Calculated properties

crystal  symmetry  measured  functional  result
L12 FeNi3  Pm-3m  a = 3.552 Å (ordered Cu3Au type)  GGA-PBEsol  density 9.069 g/cm³; mean distance to the nearest neighbour 2.467 Å; lattice constant a 3.489 Å; mean distance from Fe to its 12 nearest neighbours 2.467 Å; mean distance from Ni to its 12 nearest neighbours 2.467 Å
monoclinic Al3As8Ga3In2  C2  -  r²SCAN  density 4.807 g/cm³; mean distance to the nearest neighbour 2.475 Å; lattice constant a 11.55 Å; lattice constant b 11.58 Å; lattice constant c 8.167 Å; β of the conventional cell 134.9 °
SnPb3Si4C5Ge3  Pm  -  r²SCAN  density 6.514 g/cm³; mean distance to the nearest neighbour 2.086 Å; lattice constant a 6.639 Å; lattice constant b 3.472 Å; lattice constant c 12.50 Å; β of the conventional cell 91.12 °
trigonal Al3BIn5N12Sc3  P31m  -  r²SCAN  density 5.177 g/cm³; mean distance to the nearest neighbour 1.928 Å; lattice constant a 5.789 Å; lattice constant c 10.71 Å; mean distance from In to its 4 nearest neighbours 2.148 Å
cubic BaHf2O6Sr  Fm-3m  -  GGA-PBE  density 7.782 g/cm³; mean distance to the nearest neighbour 2.256 Å; lattice constant a 8.333 Å; mean distance from Hf to its 5 nearest neighbours 2.083 Å
rhombohedral Al4As3Ga4N4P  R3m  -  GGA-PBE  density 4.311 g/cm³; mean distance to the nearest neighbour 2.070 Å; lattice constant a 7.208 Å; lattice constant c 17.94 Å; mean distance from P to its 4 nearest neighbours 2.329 Å; mean distance from As to its 4 nearest neighbours 2.383 Å
trigonal O9RuSr3Zr2  P-3m1  -  GGA-PBEsol  density 5.758 g/cm³; mean distance to the nearest neighbour 2.169 Å; lattice constant a 5.725 Å; lattice constant c 7.014 Å; mean distance from Zr to its 6 nearest neighbours 2.056 Å
monoclinic GeN8PbSi4  Pm  -  GGA-PBEsol  density 5.035 g/cm³; mean distance to the nearest neighbour 1.781 Å; lattice constant a 7.878 Å; lattice constant b 3.029 Å; lattice constant c 7.977 Å; β of the conventional cell 119.1 °
monoclinic Hf2O8SiTi  P2  -  GGA-PBEsol  density 6.558 g/cm³; mean distance to the nearest neighbour 1.876 Å; lattice constant a 5.360 Å; lattice constant b 5.395 Å; lattice constant c 5.563 Å; β of the conventional cell 118.0 °
HfZrSi2C4  Cm  -  GGA-PBEsol  density 6.155 g/cm³; mean distance to the nearest neighbour 1.954 Å; lattice constant a 21.63 Å; lattice constant b 3.291 Å; lattice constant c 5.804 Å; β of the conventional cell 102.4 °
orthorhombic AlCu2F8In  Immm  -  GGA-PBE  density 4.131 g/cm³; mean distance to the nearest neighbour 1.950 Å; lattice constant a 6.317 Å; lattice constant b 6.796 Å; lattice constant c 7.881 Å; mean distance from In to its 6 nearest neighbours 2.154 Å
La4AlGa3O12  R-3  -  GGA-PBEsol  density 7.109 g/cm³; mean distance to the nearest neighbour 2.037 Å; lattice constant a 5.484 Å; lattice constant c 26.46 Å; mean distance from Ga to its 6 nearest neighbours 1.972 Å; mean distance from Al to its 6 nearest neighbours 1.912 Å
trigonal Cd2Mg3Te6Zn  P31m  -  r²SCAN  density 4.683 g/cm³; mean distance to the nearest neighbour 2.743 Å; lattice constant a 7.880 Å; lattice constant c 7.442 Å; mean distance from Zn to its 4 nearest neighbours 2.662 Å; mean distance from Cd to its 4 nearest neighbours 2.849 Å
trigonal In4S2SeTe  P3m1  -  PBE+D3(BJ)  density 5.212 g/cm³; mean distance to the nearest neighbour 2.650 Å; lattice constant a 4.036 Å; lattice constant c 16.49 Å; mean distance from Se to its 3 nearest neighbours 2.655 Å; mean distance from Te to its 3 nearest neighbours 2.797 Å
cubic Al2Cu5Ni  Pn-3m  -  GGA-PBE  density 7.254 g/cm³; mean distance to the nearest neighbour 2.520 Å; lattice constant a 5.819 Å; mean distance from Cu to its 8 nearest neighbours 2.520 Å; mean distance from Ni to its 8 nearest neighbours 2.520 Å
CuRh3  Pm-3m  -  GGA-PBEsol  density 11.79 g/cm³; mean distance to the nearest neighbour 2.647 Å; lattice constant a 3.743 Å; mean distance from Rh to its 12 nearest neighbours 2.647 Å; mean distance from Cu to its 12 nearest neighbours 2.647 Å